{"formula": "glassy HfLaScON (21.2 at.% Hf, 12.1 at.% La, 8.3 at.% Sc, 29.2 at.% O and 29.2 at.% N)", "xc": "r²SCAN+rVV10", "remark": "a learned potential made the glass", "Born effective charge averaged over Hf atoms [e]": 4.46, "Born effective charge averaged over La atoms [e]": 4.25, "Born effective charge averaged over N atoms [e]": -3.32, "Born effective charge averaged over O atoms [e]": -2.74, "Born effective charge averaged over Sc atoms [e]": 3.64}
{"formula": "glassy LiNbO3", "xc": "r²SCAN+rVV10", "remark": "a learned potential made the glass", "Born effective charge averaged over Li atoms [e]": 1.19, "Born effective charge averaged over Nb atoms [e]": 5.23, "Born effective charge averaged over O atoms [e]": -2.14}
{"formula": "glassy tin germanium zinc oxide (Ge/(Sn+Ge+Zn) = 0.27, Zn/(Sn+Ge+Zn) = 0.1)", "xc": "r²SCAN+rVV10", "remark": "a learned potential made the glass", "Born effective charge averaged over Ge atoms [e]": 3.63, "Born effective charge averaged over O atoms [e]": -2.00, "Born effective charge averaged over Sn atoms [e]": 4.13, "Born effective charge averaged over Zn atoms [e]": 2.27}
{"formula": "glassy AlHfLaON (22 at.% Al, 11.4 at.% Hf, 5.9 at.% La, 52.8 at.% O and 7.9 at.% N)", "xc": "r²SCAN+rVV10", "remark": "a learned potential made the glass", "Born effective charge averaged over Al atoms [e]": 2.80, "Born effective charge averaged over Hf atoms [e]": 4.53, "Born effective charge averaged over La atoms [e]": 4.15, "Born effective charge averaged over N atoms [e]": -2.64, "Born effective charge averaged over O atoms [e]": -2.22}
{"formula": "glassy silicon potassium boron oxide (K/(Si+K+B) = 0.3, B/(Si+K+B) = 0.13)", "xc": "r²SCAN+rVV10", "remark": "a learned potential made the glass", "Born effective charge averaged over B atoms [e]": 1.99, "Born effective charge averaged over K atoms [e]": 1.16, "Born effective charge averaged over O atoms [e]": -1.58, "Born effective charge averaged over Si atoms [e]": 3.04}
{"formula": "glassy tantalum tellurium oxide (Ta/(Ta+Te) = 0.27)", "xc": "r²SCAN+rVV10", "remark": "a learned potential made the glass", "Born effective charge averaged over O atoms [e]": -2.33, "Born effective charge averaged over Ta atoms [e]": 6.47, "Born effective charge averaged over Te atoms [e]": 4.40}
{"formula": "glassy indium magnesium tin oxide (Mg/(In+Mg+Sn) = 0.2, Sn/(In+Mg+Sn) = 0.1)", "xc": "r²SCAN+rVV10", "remark": "a learned potential made the glass", "Born effective charge averaged over In atoms [e]": 3.20, "Born effective charge averaged over Mg atoms [e]": 2.07, "Born effective charge averaged over O atoms [e]": -2.10, "Born effective charge averaged over Sn atoms [e]": 3.93}
{"formula": "amorphous La41Si40Zr19 oxide", "xc": "r²SCAN+rVV10", "remark": "a learned potential made the glass", "Born effective charge averaged over La atoms [e]": 4.11, "Born effective charge averaged over O atoms [e]": -2.18, "Born effective charge averaged over Si atoms [e]": 3.27, "Born effective charge averaged over Zr atoms [e]": 4.79}
{"formula": "glassy S-As-Se (37 at.% As and 24 at.% Se, balance S)", "xc": "r²SCAN+rVV10", "remark": "a learned potential made the glass", "Born effective charge averaged over As atoms [e]": 1.88, "Born effective charge averaged over S atoms [e]": -1.17, "Born effective charge averaged over Se atoms [e]": -1.03}
{"formula": "glassy niobium tantalum titanium oxide (Nb0.78Ta0.15Ti0.07O2.465)", "xc": "r²SCAN+rVV10", "remark": "a learned potential made the glass", "Born effective charge averaged over Nb atoms [e]": 6.32, "Born effective charge averaged over O atoms [e]": -2.54, "Born effective charge averaged over Ta atoms [e]": 6.34, "Born effective charge averaged over Ti atoms [e]": 5.48}
{"formula": "glassy hafnium scandium oxide (Sc/(Hf+Sc) = 0.36)", "xc": "r²SCAN+rVV10", "remark": "a learned potential made the glass", "Born effective charge averaged over Hf atoms [e]": 4.97, "Born effective charge averaged over O atoms [e]": -2.49, "Born effective charge averaged over Sc atoms [e]": 3.81}
{"formula": "glassy ITO (In:Sn = 80:20)", "xc": "r²SCAN+rVV10", "remark": "a learned potential made the glass", "Born effective charge averaged over In atoms [e]": 3.29, "Born effective charge averaged over O atoms [e]": -2.14, "Born effective charge averaged over Sn atoms [e]": 4.00}